Computed values

crystal & symmetry & case & functional & remark & result & experiment \\
\hline
Ga4Al3InSb8 & R3m & - & DFT-LDA & - & volume 29 Å3/atom & - \\
In6Ga4Al2As9N3 & P3m1 & - & DFT-LDA & - & mean density of states in a window of roughly ±0.4 eV centred on EF 0.108 states/eV per atom & - \\
ordered Sn0.5Ge0.25Si0.25 & R3m, #160 & (11-20)-oriented surface, 6.3 Å thick hydrogen-passivated film & PBE+D3(BJ) & - & electron affinity (EA) 3.4 eV & - \\
Pt3Au2Cu & C2/m, #12 & (100)-oriented surface, 12.9 Å thick & EAM (force field) & - & surface energy 1.9 J/m² & - \\
GaAlNP & R3m, #160 & substitutional zinc on the aluminum site, substituted fraction x = 1/7 & DFT (PBE) & doubtful & total spin magnetic moment of the cell 0.026 Bohr magnetons; largest local spin magnetic moment μ_spin 0.002 Bohr magnetons & - \\
ordered InP0.5As0.5 & Pm, #6 & neutral phosphorus antisite on the indium site (site 6 of 6), 24-atom supercell, elemental reference states & DFT (PBEsol) & - & E_f 1.9 eV & - \\
TlBiTe2 (thallium bismuth ditelluride) & R-3m, #166 & (10-10)-oriented surface, 6.6 Å thick & RPBE & - & electron affinity (EA) 4.0 eV & - \\
TaNbN & P4/nmm, #129 & (100)-oriented surface, 7.9 Å thick & r2SCAN meta-GGA & doubtful: it includes the strain energy of another functional's geometry & surface energy 2.5 J/m² & - \\
SnPbTe2 & P4/mmm, #123 & - & SevenNet-l3i5 (machine-learned potential) & - & θD from the mean sound velocity 179.4 K & Pb0.50Sn0.50Te (alloy, NaCl structure, Fm-3m): Debye temperature 181.7 K (from elastic constants, from room-temperature elastic constants) \\
w-boron nitride & - & substitutional zinc on the boron site, substituted fraction x = 1/18 & DFT (PBEsol) & doubtful & total spin magnetic moment of the cell 0.380 Bohr magnetons; largest local spin magnetic moment μ_spin 0.044 Bohr magnetons & - \\
Hf2ZrCN2 & P-3m1, #164 & - & PET-OMat-S (machine-learned potential) & without LO-TO splitting & ω_max(Γ) 599 cm^-1 & - \\
NiAgAl2 & R-3m, #166 & (11-20)-oriented surface, 4.2 Å thick & r2SCAN+rVV10 & doubtful: it includes the strain energy of another functional's geometry & surface energy 1.7 J/m² & - \\
ZrTi2N3 & I4/mmm, #139 & (110)-oriented surface, 8.7 Å thick & r2SCAN meta-GGA & - & mean density of states in a window of roughly ±0.2 eV centred on EF 0.470 states/eV per atom & - \\
ordered Ga0.125Al0.875N & Cm, #8 & substitutional silicon on the nitrogen site (site 4 of 8), 6.25% Si substitution & DFT-LDA & - & lattice constant a 21.17 Å; b-axis length 3.141 Å; lattice parameter c 5.437 Å; ⟨d⟩ from the doped site to its 4 NNs 2.225 Å; volume change per atom 5.224 % & - \\
ordered In0.5Ga0.5Se & R3m, #160 & - & r2SCAN+D4 & - & mh* (harmonic average over directions) 0.205 m₀ & - \\
Si3CGe2 & P3m1, #156 & - & DFT (PBE) & - & mean density of states in a window of roughly ±0.4 eV centred on EF 0.144 states/eV per atom & - \\
Na2PdC2 & P-3m1, #164 & (11-20)-oriented surface, 8.9 Å thick & HSE06@PBE & - & electron affinity (EA) 3.0 eV & - \\
In4TeSeS2 & Pm, #6 & 2D form, 2-layer slab & DFT-LDA & - & electron effective mass 0.17 m₀ & - \\
rhombohedral GST-124 & - & (10-11)-oriented surface, 3.7 Å thick & DFT (PBE) & - & avg. NN distance rNN 2.918 Å; separation of the film's two opposite outermost atomic planes 3.935 Å; minimum nearest-neighbour distance 2.877 Å & - \\
MnFe2Co2 & C2/m & (001) surface, 13.3 Å film & DFT (PBEsol) & - & work function φ 4.4 eV & - \\
AlIn3GaP5 & Pm & - & DFT (PBE) & - & ρ 4.106 g/cc; avg. NN distance rNN 2.448 Å; lattice constant a 7.073 Å; b-axis length 4.084 Å; lattice parameter c 16.85 Å; β (conventional cell) 98.05 ° & - \\
Al3V3C4O4 & Pm & neutral C vacancy (site 2 of 4), 28-atom cell, from the pure elements & optB88-vdW & doubtful: it includes the strain energy of another functional's geometry & E_f 1.2 eV & - \\
Si (elemental silicon) & C2/m, #12 & neutral silicon vacancy (site 4 of 4), 48-atom supercell, elemental reference states & r2SCAN meta-GGA & doubtful: it includes the strain energy of another functional's geometry & E_f 3.3 eV & - \\
In2Ga2AlP5 & R3m, #160 & (11-20)-oriented surface, 4.0 Å thick & revPBE+D3(BJ) & doubtful: it includes the strain energy of another functional's geometry & surface energy 0.9 J/m² & - \\